1. IrPTe in P2₁3, mobile electrons: r2SCAN+SOC (remark: The undoped crystal's own electrons and holes change the coefficient by 10 μV/K or more up to 10¹⁸ per cm³ at 900 K, and the second set's often at heavier doping and lower temperature too. Those values hang on the gap, and on giving electrons and holes the same relaxation time. r2SCAN usually makes a gap too narrow. HSE06 gives these bands a gap of 1.45 eV) Seebeck coefficient at 600 K (doping 1e+18 per cm³) -536 μV/K, Seebeck coefficient at 600 K (doping 1e+19 per cm³) -340 μV/K, Seebeck coefficient at 600 K (doping 1e+20 per cm³) -160 μV/K, Seebeck coefficient at 600 K (doping 1e+21 per cm³) -63 μV/K
2. HfTiO4 in P2/c, holes: r2SCAN+SOC Seebeck coefficient at 600 K (doping 1e+18 per cm³) 792 μV/K, Seebeck coefficient at 600 K (doping 1e+19 per cm³) 594 μV/K, Seebeck coefficient at 600 K (doping 1e+20 per cm³) 398 μV/K, Seebeck coefficient at 600 K (doping 1e+21 per cm³) 218 μV/K
3. aluminum vanadate in C222₁, mobile electrons: r2SCAN+SOC Seebeck coefficient at 600 K (doping 1e+18 per cm³) -818 μV/K, Seebeck coefficient at 600 K (doping 1e+19 per cm³) -619 μV/K, Seebeck coefficient at 600 K (doping 1e+20 per cm³) -421 μV/K, Seebeck coefficient at 600 K (doping 1e+21 per cm³) -224 μV/K
4. antifluorite magnesium germanide in Fm-3m, mobile electrons: HSE06+SOC Seebeck coefficient at 600 K (doping 1e+18 per cm³) -336 μV/K, Seebeck coefficient at 600 K (doping 1e+19 per cm³) -320 μV/K, Seebeck coefficient at 600 K (doping 1e+20 per cm³) -151 μV/K, Seebeck coefficient at 600 K (doping 1e+21 per cm³) -62 μV/K
5. wurtzite InAs in P63mc, electrons: r2SCAN+SOC (remark: The undoped crystal's own electrons and holes change the coefficient by 10 μV/K or more up to 10¹⁸ per cm³ at 600 K and up to 10¹⁸ at 900 K, and the second set's often at heavier doping and lower temperature too. Those values hang on the gap, and on giving electrons and holes the same relaxation time. r2SCAN usually makes a gap too narrow. HSE06 gives these bands a gap of 0.36 eV) Seebeck coefficient at 600 K (doping 1e+18 per cm³) -120 μV/K, Seebeck coefficient at 600 K (doping 1e+19 per cm³) -64 μV/K
6. In₂WO₆ in P4₂/mnm, mobile electrons: r2SCAN+SOC Seebeck coefficient at 600 K (doping 1e+18 per cm³) -542 μV/K, Seebeck coefficient at 600 K (doping 1e+19 per cm³) -346 μV/K, Seebeck coefficient at 600 K (doping 1e+20 per cm³) -164 μV/K, Seebeck coefficient at 600 K (doping 1e+21 per cm³) -55 μV/K
7. Mg2TeO5 in C2/c, electrons: HSE06+SOC Seebeck coefficient at 600 K (doping 1e+18 per cm³) -482 μV/K, Seebeck coefficient at 600 K (doping 1e+19 per cm³) -287 μV/K, Seebeck coefficient at 600 K (doping 1e+20 per cm³) -117 μV/K
8. Sr₂InTaO₆ in P2₁/c, holes: HSE06+SOC Seebeck coefficient at 600 K (doping 1e+18 per cm³) 825 μV/K, Seebeck coefficient at 600 K (doping 1e+19 per cm³) 627 μV/K, Seebeck coefficient at 600 K (doping 1e+20 per cm³) 429 μV/K, Seebeck coefficient at 600 K (doping 1e+21 per cm³) 233 μV/K
9. SrSnF₄ in P4/nmm, mobile electrons: r2SCAN+SOC Seebeck coefficient at 600 K (doping 1e+18 per cm³) -638 μV/K, Seebeck coefficient at 600 K (doping 1e+19 per cm³) -439 μV/K, Seebeck coefficient at 600 K (doping 1e+20 per cm³) -241 μV/K, Seebeck coefficient at 600 K (doping 1e+21 per cm³) -62 μV/K
10. PbFCl-type PrOCl in P4/nmm, holes: HSE06 Seebeck coefficient at 600 K (doping 1e+18 per cm³) 836 μV/K, Seebeck coefficient at 600 K (doping 1e+19 per cm³) 638 μV/K, Seebeck coefficient at 600 K (doping 1e+20 per cm³) 439 μV/K, Seebeck coefficient at 600 K (doping 1e+21 per cm³) 242 μV/K
11. huntite-type yttrium gallium borate in R32, holes: HSE06+SOC Seebeck coefficient at 600 K (doping 1e+18 per cm³) 788 μV/K, Seebeck coefficient at 600 K (doping 1e+19 per cm³) 589 μV/K, Seebeck coefficient at 600 K (doping 1e+20 per cm³) 390 μV/K, Seebeck coefficient at 600 K (doping 1e+21 per cm³) 187 μV/K
12. rhombohedral silver bismuth selenide in R-3m, mobile electrons: HSE06+SOC Seebeck coefficient at 600 K (doping 1e+18 per cm³) -64 μV/K, Seebeck coefficient at 600 K (doping 1e+19 per cm³) -270 μV/K, Seebeck coefficient at 600 K (doping 1e+20 per cm³) -134 μV/K, Seebeck coefficient at 600 K (doping 1e+21 per cm³) -60 μV/K
13. Ba₃Ti₃O₆(BO₃)₂ in P-62m, holes: r2SCAN+SOC (remark: The holes are so heavy that they may hop rather than move in bands, which the calculation assumes) Seebeck coefficient at 600 K (doping 1e+18 per cm³) 818 μV/K, Seebeck coefficient at 600 K (doping 1e+19 per cm³) 619 μV/K, Seebeck coefficient at 600 K (doping 1e+20 per cm³) 421 μV/K, Seebeck coefficient at 600 K (doping 1e+21 per cm³) 222 μV/K
14. SrCa₂Te₃ in P-3m1, mobile electrons: HSE06+SOC Seebeck coefficient at 600 K (doping 1e+18 per cm³) -567 μV/K, Seebeck coefficient at 600 K (doping 1e+19 per cm³) -370 μV/K, Seebeck coefficient at 600 K (doping 1e+20 per cm³) -183 μV/K, Seebeck coefficient at 600 K (doping 1e+21 per cm³) -55 μV/K
15. Sr₃W₂O₉ in C2/c, mobile electrons: r2SCAN+SOC Seebeck coefficient at 600 K (doping 1e+18 per cm³) -643 μV/K, Seebeck coefficient at 600 K (doping 1e+19 per cm³) -445 μV/K, Seebeck coefficient at 600 K (doping 1e+20 per cm³) -256 μV/K, Seebeck coefficient at 600 K (doping 1e+21 per cm³) -115 μV/K
16. AgHg₂InS₄ in Cm, holes: r2SCAN+SOC (remark: The undoped crystal's own electrons and holes change the coefficient by 10 μV/K or more up to 10¹⁹ per cm³ at 300 K, up to 10²⁰ at 600 K and up to 10²⁰ at 900 K, and the second set's often at heavier doping and lower temperature too. Those values, of which some even have their sign reversed, hang on the gap, and on giving electrons and holes the same relaxation time. r2SCAN usually makes a gap too narrow. HSE06 gives these bands a gap of 0.68 eV) Seebeck coefficient at 600 K (doping 1e+18 per cm³) -71 μV/K, Seebeck coefficient at 600 K (doping 1e+19 per cm³) 32 μV/K, Seebeck coefficient at 600 K (doping 1e+20 per cm³) 213 μV/K, Seebeck coefficient at 600 K (doping 1e+21 per cm³) 84 μV/K
17. Ba3In(BO3)3 in R-3, electrons: HSE06+SOC Seebeck coefficient at 600 K (doping 1e+18 per cm³) -523 μV/K, Seebeck coefficient at 600 K (doping 1e+19 per cm³) -327 μV/K, Seebeck coefficient at 600 K (doping 1e+20 per cm³) -147 μV/K, Seebeck coefficient at 600 K (doping 1e+21 per cm³) -23 μV/K
18. NaHSO4 in P21/c, holes: r2SCAN+SOC (remark: The holes are so heavy that they may hop rather than move in bands, which the calculation assumes) Seebeck coefficient at 600 K (doping 1e+18 per cm³) 835 μV/K, Seebeck coefficient at 600 K (doping 1e+19 per cm³) 637 μV/K, Seebeck coefficient at 600 K (doping 1e+20 per cm³) 438 μV/K, Seebeck coefficient at 600 K (doping 1e+21 per cm³) 237 μV/K
19. K₂SrCr₂O₈ in R-3m, mobile electrons: HSE06+SOC Seebeck coefficient at 600 K (doping 1e+18 per cm³) -792 μV/K, Seebeck coefficient at 600 K (doping 1e+19 per cm³) -594 μV/K, Seebeck coefficient at 600 K (doping 1e+20 per cm³) -396 μV/K, Seebeck coefficient at 600 K (doping 1e+21 per cm³) -198 μV/K
20. Cd₄TeSe₂S in I-42m, holes: HSE06+SOC Seebeck coefficient at 600 K (doping 1e+18 per cm³) 599 μV/K, Seebeck coefficient at 600 K (doping 1e+19 per cm³) 403 μV/K, Seebeck coefficient at 600 K (doping 1e+20 per cm³) 221 μV/K, Seebeck coefficient at 600 K (doping 1e+21 per cm³) 86 μV/K
21. alpha-germanium selenide in Pnma, holes: r2SCAN+SOC (remark: The undoped crystal's own electrons and holes change the coefficient by 10 μV/K or more up to 10¹⁸ per cm³ at 900 K, and the second set's often at heavier doping and lower temperature too. Those values hang on the gap, and on giving electrons and holes the same relaxation time. r2SCAN usually makes a gap too narrow. HSE06 gives these bands a gap of 1.34 eV) Seebeck coefficient at 600 K (doping 1e+18 per cm³) 653 μV/K, Seebeck coefficient at 600 K (doping 1e+19 per cm³) 456 μV/K, Seebeck coefficient at 600 K (doping 1e+20 per cm³) 264 μV/K, Seebeck coefficient at 600 K (doping 1e+21 per cm³) 102 μV/K
22. Sr₅Ge₂N₆ in C2/c, mobile electrons: HSE06+SOC Seebeck coefficient at 600 K (doping 1e+18 per cm³) -430 μV/K, Seebeck coefficient at 600 K (doping 1e+19 per cm³) -238 μV/K, Seebeck coefficient at 600 K (doping 1e+20 per cm³) -83 μV/K
23. HgCd₇Te₈ in F-43m, holes: r2SCAN+SOC (remark: The undoped crystal's own electrons and holes change the coefficient by 10 μV/K or more up to 10¹⁸ per cm³ at 900 K, and the second set's often at heavier doping and lower temperature too. Those values hang on the gap, and on giving electrons and holes the same relaxation time. r2SCAN usually makes a gap too narrow. HSE06 gives these bands a gap of 1.00 eV) Seebeck coefficient at 600 K (doping 1e+18 per cm³) 554 μV/K, Seebeck coefficient at 600 K (doping 1e+19 per cm³) 361 μV/K, Seebeck coefficient at 600 K (doping 1e+20 per cm³) 177 μV/K, Seebeck coefficient at 600 K (doping 1e+21 per cm³) 55 μV/K
24. Ba₃Ge₂B₆O₁₆ in P-1, mobile electrons: HSE06+SOC Seebeck coefficient at 600 K (doping 1e+18 per cm³) -522 μV/K, Seebeck coefficient at 600 K (doping 1e+19 per cm³) -326 μV/K, Seebeck coefficient at 600 K (doping 1e+20 per cm³) -146 μV/K, Seebeck coefficient at 600 K (doping 1e+21 per cm³) -32 μV/K